Within r2SCAN meta-GGA, a V_{Al}⁰ center (site 3 of 3) in Ga₃Al₃P₄As₂ in P3m1 (48-atom supercell, referenced to the pure elements) (remark: doubtful) is found to have a defect formation enthalpy ΔHf of 4.24 eV.
Within r2SCAN+D3(BJ)-ATM, an Oᵢ⁰ center in Ba₂TiRuO₆ in P4/mmm (30-atom supercell, referenced to the pure elements) is found to have a defect formation enthalpy ΔHf of 2.22 eV.
A Cu_{Sn}⁰ center (site 1 of 2) in Ag₂Cu₃NiSn₂ in Pmm2 (32-atom supercell, referenced to the pure elements) was studied in vdW-DF2 (remark: doubtful: it includes the strain energy of another functional's geometry), where its defect formation enthalpy ΔHf equals -0.98 eV.
A neutral Ti-on-V antisite (next to 4 Ir and 4 V) in TiV2Ir in F-43m (32-atom cell, from the pure elements) was studied in vdW-DF2 (remark: doubtful: it includes the strain energy of another functional's geometry), where its defect formation enthalpy ΔHf equals 0.01 eV.
A V_{Mg}⁰ center in KMgBi in P4/nmm (24-atom supercell, referenced to the pure elements) was studied in MACE-MPA-0 (machine-learned potential), where its defect formation enthalpy ΔHf equals 1.72 eV.
Within GGA-PBEsol, a Sr_{Sb}⁰ center in SrAu₄Sb in F-43m (24-atom supercell, referenced to the pure elements) is found to have a defect formation enthalpy ΔHf of -1.58 eV.
Within PET-OMAD-S (machine-learned potential), an As_{P}⁰ center in In₄PAs₃ in Pmn2₁ (32-atom supercell, referenced to the pure elements) is found to have a defect formation enthalpy ΔHf of 0.00 eV.
Within mBEEF, a Ga_{P}⁰ center (site 1 of 2) in Ga₄P₂AsSb in Pm (32-atom supercell, referenced to the pure elements) (remark: doubtful: it includes the strain energy of another functional's geometry) is found to have a defect formation enthalpy ΔHf of 1.90 eV.
Within HSE06 hybrid DFT, a Sbᵢ⁰ center in Ta₂Ir₂AlSb in Fdd2 (24-atom supercell, referenced to the pure elements) (remark: doubtful: it includes the strain energy of another functional's geometry) is found to have a defect formation enthalpy ΔHf of 3.56 eV.
Within optPBE-vdW, a V_{Ge}⁰ center (site 3 of 5) in Si₈CGe₇ in Pmm2 (32-atom supercell, referenced to the pure elements) (remark: doubtful: it includes the strain energy of another functional's geometry) is found to have a defect formation enthalpy ΔHf of 2.20 eV.
Within r2SCAN meta-GGA, a neutral Zn vacancy (site 3 of 4) in Hg2Zn4SeTe5 in Cm (36-atom cell, from the pure elements) is found to have a defect formation enthalpy ΔHf of 2.48 eV.
Within r2SCAN meta-GGA, a V_{Hg}⁰ center in BeCdHgTe₃ in Cm (36-atom supercell, referenced to the pure elements) (remark: doubtful) is found to have a defect formation enthalpy ΔHf of 1.77 eV.
A neutral In-on-Zn antisite (site 2 of 3) in La2Pt3Zn4In in P-4m2 (30-atom cell, from the pure elements) was studied in r2SCAN meta-GGA, where its defect formation enthalpy ΔHf equals 0.08 eV.
A Hᵢ⁰ center in Ti₂Nb₈Ge₃Si₃ in P1 (32-atom supercell, referenced to the pure elements) was studied in PET-OMat-S (machine-learned potential), where its defect formation enthalpy ΔHf equals -0.24 eV.
A neutral K vacancy in KLaFe2O6 in P4/mmm (40-atom cell, from the pure elements) was studied in r2SCAN meta-GGA, where its defect formation enthalpy ΔHf equals 4.25 eV.
A V_{O}⁰ center (4-fold site) in Cu₂MoO₅ in C2/m (32-atom supercell, referenced to the pure elements) was studied in r2SCAN meta-GGA, where its defect formation enthalpy ΔHf equals 2.24 eV.